We ran DFT (r2SCAN) on Cr on Si's site in Si2N2O (Cmc21) (net spin 2 μB at charge 0 and 3 μB at charge -1) (remark: such barriers missed their lab check, and real ones can be far lower) and found that its Marcus activation energy for electron capture by the defect in charge state 0 is 0.58 eV and its hole capture barrier from Marcus theory (initial charge state -1) is 0.87 eV. When vanadium (V, which isn't a vacancy) on Si's site next to a vacancy of C in 4H-SiC (P63mc) (on the hexagonal site of C and the hexagonal site of Si, net spin 2 μB at charge +1 and 1 μB at charge 0) is calculated with hybrid DFT (HSE06) (remark: the spin is unsure; the carrier changes its orbital on the way; such barriers missed their lab check, and real ones can be far lower), the Marcus activation energy for electron capture by the defect in charge state +1 is 0.63 eV, the classical barrier for hole capture at charge state 0 (configuration-coordinate diagram) is 0.48 eV and the hole capture barrier from Marcus theory (initial charge state 0) is 0.45 eV. When the magnesium–hydrogen complex (Mg_Hf–H_i) in ordered Hf0.5Zr0.5O2 (Pc) (net spin 1 μB at charge 0 and 0 μB at charge -1, in a metastable form at charge 0) is calculated with hybrid DFT (HSE06) (remark: one charge is never the lowest (negative U); from an extrapolated curve; such barriers missed their lab check, and real ones can be far lower), the Marcus activation energy for electron capture by the defect in charge state 0 is 1.79 eV. We ran DFT (r2SCAN) on the fluorine–manganese complex (FN–MnGa) in GaN (net spin 4 μB at charge +2 and 5 μB at charge +1) (remark: such barriers missed their lab check, and real ones can be far lower) and found that its Marcus activation energy for electron capture by the defect in charge state +2 is 0.52 eV, its classical barrier for hole capture at charge state +1 (configuration-coordinate diagram) is 0.00 eV and its hole capture barrier from Marcus theory (initial charge state +1) is 0.00 eV. When the titanium–nitrogen complex (Ti_Hf–N_i) in monoclinic HfO2 (P2_1/c) (net spin 1 μB at charge -2 and 0 μB at charge -3, in a metastable form at charge -2) is calculated with DD-r2SCAN (remark: one charge is never the lowest (negative U); the same atoms are lower as another defect; the host also self-traps holes; such barriers missed their lab check, and real ones can be far lower), the hole capture barrier from Marcus theory (initial charge state -3) is 0.35 eV. When gallium on the zirconium site (GaZr) in monoclinic ZrO2 (net spin 2 μB at charge +1 and 1 μB at charge 0, in a metastable form at charge 0) is calculated with hybrid DFT (HSE06) (remark: the same atoms are lower as another defect; the carrier changes its orbital on the way; from an extrapolated curve; such barriers missed their lab check, and real ones can be far lower), the Marcus activation energy for electron capture by the defect in charge state +1 is 2.03 eV. When the carbon–hydrogen complex (C_O–H_i) in cubic In2O3 (net spin 1 μB at charge +2 and 0 μB at charge +1) is calculated with DFT (r2SCAN) (remark: it has rearranged away from the named sites; one charge is never the lowest (negative U); from an extrapolated curve; such barriers missed their lab check, and real ones can be far lower), the Marcus activation energy for electron capture by the defect in charge state +2 is 0.11 eV. We ran hybrid DFT (HSE06) on antimony on the boron site (SbB) in cubic BAs (net spin 0 μB at charge +2 and 1 μB at charge +1) (remark: such barriers missed their lab check, and real ones can be far lower) and found that its Marcus activation energy for electron capture by the defect in charge state +2 is 1.61 eV and its classical barrier for hole capture at charge state +1 (configuration-coordinate diagram) is 2.26 eV. We ran hybrid DFT (HSE06) on chromium on the aluminum site (CrAl) in AlAs (net spin 2 μB at charge +1 and 3 μB at charge 0) (remark: may be a broken-symmetry spin state; such barriers missed their lab check, and real ones can be far lower) and found that its hole capture barrier from Marcus theory (initial charge state 0) is 0.03 eV. We ran HISS on a fluorine interstitial (F_i) in α-quartz SiO2 (net spin 1 μB at charge 0 and 0 μB at charge -1) (remark: the carrier changes its orbital on the way; such barriers missed their lab check, and real ones can be far lower) and found that its Marcus activation energy for electron capture by the defect in charge state 0 is 1.92 eV and its hole capture barrier from Marcus theory (initial charge state -1) is 0.03 eV. When the tin–vacancy complex (SnGa–VGa) in monoclinic ZnGaInO4 (P2/m) (with its cations ordered, net spin 2 μB at charge 0 and 1 μB at charge -1) is calculated with DD-r2SCAN (remark: one charge is never the lowest (negative U); the spin is unsure; such barriers missed their lab check, and real ones can be far lower), the Marcus activation energy for electron capture by the defect in charge state 0 is 0.27 eV and the hole capture barrier from Marcus theory (initial charge state -1) is 0.06 eV. We ran hybrid DFT (HSE06) on ruthenium on the cadmium site (RuCd) in CdTe (net spin 3 μB at charge +1 and 4 μB at charge 0, in a metastable form at charge +1) (remark: a lower electronic state was found; from an extrapolated curve; such barriers missed their lab check, and real ones can be far lower) and found that its Marcus activation energy for electron capture by the defect in charge state +1 is 1.17 eV, its classical barrier for hole capture at charge state 0 (configuration-coordinate diagram) is 0.01 eV and its hole capture barrier from Marcus theory (initial charge state 0) is 0.01 eV. We ran DFT (r2SCAN) on Tc on Mg's site in MgO (Fm-3m) (net spin 2 μB at charge +1 and 1 μB at charge 0) (remark: the carrier changes its orbital on the way; such barriers missed their lab check, and real ones can be far lower) and found that its Marcus activation energy for electron capture by the defect in charge state +1 is 0.27 eV and its hole capture barrier from Marcus theory (initial charge state 0) is 1.11 eV. When Hg on Ge's site in rutile GeO2 (P42/mnm) (net spin 2 μB at charge 0 and 1 μB at charge -1) is calculated with HISS (remark: such barriers missed their lab check, and real ones can be far lower), the Marcus activation energy for electron capture by the defect in charge state 0 is 1.07 eV, the classical barrier for hole capture at charge state -1 (configuration-coordinate diagram) is 0.48 eV and the hole capture barrier from Marcus theory (initial charge state -1) is 0.38 eV. When the magnesium–vacancy complex (MgAl–VAl) in AlN (net spin 2 μB at charge -2 and 1 μB at charge -3) is calculated with HISS (remark: the pair isn't bound at some charges; such barriers missed their lab check, and real ones can be far lower), the Marcus activation energy for electron capture by the defect in charge state -2 is 1.50 eV and the hole capture barrier from Marcus theory (initial charge state -3) is 1.75 eV. When sulfur on the zinc site (SZn) in zinc blende ZnS (F-43m) (net spin 0 μB at charge 0 and 1 μB at charge -1) is calculated with hybrid DFT (HSE06) (remark: the carrier changes its orbital on the way; one vibration describes it poorly; such barriers missed their lab check, and real ones can be far lower), the Marcus activation energy for electron capture by the defect in charge state 0 is 0.02 eV and the hole capture barrier from Marcus theory (initial charge state -1) is 0.18 eV. When the fluorine–oxygen complex (F_i–O_i) in Si (net spin 1 μB at charge 0 and 0 μB at charge -1, in a metastable form at charge 0) is calculated with HISS (remark: one charge is never the lowest (negative U); from an extrapolated curve; such barriers missed their lab check, and real ones can be far lower), the Marcus activation energy for electron capture by the defect in charge state 0 is 0.08 eV, the classical barrier for hole capture at charge state -1 (configuration-coordinate diagram) is 0.00 eV and the hole capture barrier from Marcus theory (initial charge state -1) is 0.00 eV. When Cl on O's site in Cu2O (Pn-3m) (net spin 1 μB at charge 0 and 0 μB at charge -1, in a metastable form at charge 0) is calculated with hybrid DFT (HSE06) (remark: it has rearranged away from the named sites; one charge is never the lowest (negative U); one vibration describes it poorly; such barriers missed their lab check, and real ones can be far lower), the Marcus activation energy for electron capture by the defect in charge state 0 is 1.19 eV and the hole capture barrier from Marcus theory (initial charge state -1) is 0.22 eV. We ran hybrid DFT (HSE06) on the indium–vacancy complex (InZn–VO) in ZnO (net spin 0 μB at charge +3 and 1 μB at charge +2, in a metastable form at charge +3) (remark: one charge is never the lowest (negative U); the pair isn't bound at some charges; one vibration describes it poorly; such barriers missed their lab check, and real ones can be far lower) and found that its Marcus activation energy for electron capture by the defect in charge state +3 is 0.17 eV, its classical barrier for hole capture at charge state +2 (configuration-coordinate diagram) is 0.10 eV and its hole capture barrier from Marcus theory (initial charge state +2) is 0.10 eV. When interstitial P in zinc-blende GaP (F-43m) (net spin 1 μB at charge 0 and 0 μB at charge -1) is calculated with hybrid DFT (HSE06) (remark: other motions may carry the capture; such barriers missed their lab check, and real ones can be far lower), the Marcus activation energy for electron capture by the defect in charge state 0 is 0.39 eV and the hole capture barrier from Marcus theory (initial charge state -1) is 0.76 eV. When the phosphorus–vacancy complex (PGe–VGe) in Ge (net spin 0 μB at charge -1 and 1 μB at charge -2) is calculated with DD-r2SCAN (remark: the spin is unsure; depends on the cell's size; such barriers missed their lab check, and real ones can be far lower), the Marcus activation energy for electron capture by the defect in charge state -1 is 0.64 eV. We ran hybrid DFT (HSE06) on the silicon–vacancy complex (SiAs–VAs) in GaAs (net spin 0 μB at charge +2 and 1 μB at charge +1) (remark: one charge is never the lowest (negative U); other motions may carry the capture; such barriers missed their lab check, and real ones can be far lower) and found that its Marcus activation energy for electron capture by the defect in charge state +2 is 0.11 eV. When the phosphorus–vacancy complex (PSi–VSi) in zinc blende Si0.5Ge0.5 (an ordered alloy, net spin 0 μB at charge +1 and 1 μB at charge 0) is calculated with DD-r2SCAN (remark: the same atoms are lower as another defect; the spin is unsure; a lower electronic state was found; the carrier changes its orbital on the way; such barriers missed their lab check, and real ones can be far lower), the Marcus activation energy for electron capture by the defect in charge state +1 is 1.48 eV, the classical barrier for hole capture at charge state 0 (configuration-coordinate diagram) is 0.01 eV and the hole capture barrier from Marcus theory (initial charge state 0) is 0.00 eV. When silver on the indium site (AgIn) in InP (net spin 2 μB at charge 0 and 1 μB at charge -1) is calculated with hybrid DFT (HSE06) (remark: such barriers missed their lab check, and real ones can be far lower), the Marcus activation energy for electron capture by the defect in charge state 0 is 1.75 eV and the hole capture barrier from Marcus theory (initial charge state -1) is 0.11 eV.